## LaB<sub>3</sub>C<sub>3</sub> [Pm-3n], interstitial hydrogen
the study of a defect in HSE06 (with r2SCAN's lattice and size correction) results
formation energy of interstitial H⁺ at the valence-band top, from H2 gas, by HSE06: 2.46 eV